r²SCAN gives Ni5As (Cmmm) (remark: doubtful) a shear modulus (Hill average) of 73.51 GPa, a Young's modulus (Hill average) of 195.8 GPa, a Poisson's ratio (Hill average) of 0.332, a longitudinal speed of sound in a polycrystal of 5.604 km/s, a transverse speed of sound in a polycrystal of 2.813 km/s and an elastic Debye temperature of 422.7 K.

PET-OMAD-S+D3(BJ) (machine-learned potential) predicts that InGaAlAs3 (No. 44) has a shear modulus (Hill average) of 30.45 GPa, a Young's modulus (Hill average) of 79.22 GPa, a Poisson's ratio (Hill average) of 0.301, a Vickers hardness (empirical estimate) of 4.598 GPa, a longitudinal speed of sound in a polycrystal of 4.588 km/s and a transverse speed of sound in a polycrystal of 2.449 km/s.

PET-OMat-S (machine-learned potential) predicts that Ti3Mn3IrRh2Sn3 (Imm2) has a shear modulus (Hill average) of 93.47 GPa, a Young's modulus (Hill average) of 240.1 GPa, a highest zone-centre vibration of the computed cell of 268.9 cm⁻¹, an energy of mixing from TiMnRhSn and TiMnIrSn in the F-43m structure of -0.286 meV/atom, a Poisson's ratio (Hill average) of 0.284 and a longitudinal speed of sound in a polycrystal of 5.632 km/s.

PET-OMat-S (machine-learned potential) gives HfTiPdCu (No. 99) a shear modulus (Hill average) of 61.11 GPa, a Young's modulus (Hill average) of 159.0 GPa, an elastic constant C11 of 184.7 GPa, an elastic constant C12 of 110.3 GPa, an elastic constant C13 of 103.1 GPa and an elastic constant C33 of 195.2 GPa.